Simulation summary

| Crystal | Space group | Case | Theory | Remark | Result |
|---|---|---|---|---|---|
| tetragonal AsCuGa₂S₂ | I4̄m2 | - | r2SCAN | - | modulus of rigidity (G) 41 GPa; E 105 GPa |
| trigonal C₃Nb₂Zr | P3̄m1 | - | r2SCAN | - | crystallographic density D_x 7.33 g/cm³; E_compound − E_competing phases 22 meV/atom; cohesive energy E_c 7.65 eV per atom; total density of states (TDOS) at E_F 0.26 per eV per atom |
| monoclinic Br₅Mn₂PbSeTl | P2₁/m | - | r²SCAN+U+rVV10 | - | maximum local magnetic moment 4.52 μB; volume magnetization μ_0M 0.00 T; energy gain of the FM state over the most stable alternative spin configuration -1 meV per magnetic atom |
| orthorhombic CuNi₄SbSc₂Sn₄Ti₃ | Imm2 | - | r2SCAN | - | crystallographic density D_x 6.94 g/cm³; E_compound − E_competing phases 38 meV/atom; cohesive energy E_c 4.64 eV per atom |
| trigonal Ba₂H₃I | P3̄m1 | element: H | r²SCAN, harmonic | - | min. optical phonon freq. at Γ (DFT-r2SCAN, neg. if imag.) 65 cm⁻¹; maximum Γ-point phonon frequency ω_max (r²SCAN, no non-analytic term correction) 866 cm⁻¹; minimum r2SCAN phonon frequency at cell-doubling zone-boundary points (negative if imaginary) 37 cm⁻¹; r2SCAN imaginary soft-mode frequency (most negative value, 0 if none) 0 cm⁻¹; phonon cutoff frequency from r2SCAN 949 cm⁻¹; mode-averaged phonon frequency ω_avg from the r2SCAN meta-GGA 398 cm⁻¹ |
| monoclinic potassium tetratitanate | C2/m | - | r²SCAN+U | - | bulk modulus 77 GPa |
| Sc3B3N | P-3m1 | - | r2SCAN | - | bulk modulus 163 GPa |
| orthorhombic CuHfZr(210) | Fmmm | - | r2SCAN | - | WF 3.76 eV |
| Nb4As3Se | P-6m2 | - | r2SCAN | - | modulus of rigidity (G) 106 GPa; E 262 GPa |
| rhombohedral B₂NiO₆Sn | R3̄ | - | r²SCAN+U | - | modulus of rigidity (G) 92 GPa; E 236 GPa |
| tetragonal C₃Mo₂Nb₂ | I4/mmm | - | r2SCAN | - | formation energy per atom -0.38 eV per atom |
| tetragonal AsMoNb₂Sb₂Te₄(101) | I4̄2m | - | r²SCAN+rVV10 | may be polar | γ_surf 1.02 J m-2 |
| RbKHfTaON3 | Pbca | - | r2SCAN | - | crystallographic density D_x 5.83 g/cm³; E_compound − E_competing phases 65 meV/atom; cohesive energy E_c 5.71 eV per atom |
| CsPrGaPS2 | Cmcm | - | HSE06 | 4f levels left out | calculated min. direct gap 2.10 eV |
| orthorhombic ordered W₀.₅Mo₀.₅I₂ | Cmc2₁ | temperature: 600, carriers: holes, doping: 19 | r2SCAN | - | longitudinal modulus used as AMSET input 17 GPa |
| HfZrO | P21/c | (302) surface | r2SCAN | - | γ_surf 2.04 J m-2 |
| rhombohedral Mo₆P₅Te₂ | R3m | - | r²SCAN+D4 | - | formation energy per atom -0.61 eV per atom |
| rhombohedral Ga₂Pt₃ | R3̄ | - | r2SCAN | - | ρ(300 K) for 8 nm × 8 nm wire from r2SCAN 48.6 μΩ cm |
| C40 tantalum disilicide | P6₄22 | - | r2SCAN | - | magnetic moment per atom 0.00 μ_B/atom |
| orthorhombic CsGaP₂ | Cmme | - | Boltzmann equation in r²SCAN | - | Wigner coherence term as a fraction of the total lattice thermal conductivity at room temperature (r2SCAN, Boltzmann transport) 3.55 %; ratio of κ_L in the most conductive direction to that in the least conductive at room temperature (Boltzmann transport, r²SCAN) 3.19; lowest directional κ_L at room temperature (r2SCAN, phonon BTE) 0.76 W/mK; ⟨Γ/ω⟩ (phonon BTE, r2SCAN, 300 K) 2.04 %; direction-averaged lattice contribution to the thermal conductivity at room temperature from Boltzmann transport theory at the r2SCAN level 1.78 W/mK |
| TmTa3B8 | P6/mmm | - | r²SCAN with the coupling to phonons | - | linear specific heat coefficient at the r2SCAN level 8.26 mJ/(mol K²) |
| rhombohedral AlH₆LiRu | R3 | - | HSE06 | - | formation energy per atom -0.31 eV per atom |
| PbPtS | P213 | - | r²SCAN+rVV10 | - | crystallographic density D_x 11.87 g/cm³; E_compound − E_competing phases 31 meV/atom; cohesive energy E_c 4.56 eV per atom |
| monoclinic Na₂NiO₄Pb | C2/m | - | r²SCAN+U | - | magnetic moment per atom 0.08 μ_B/atom |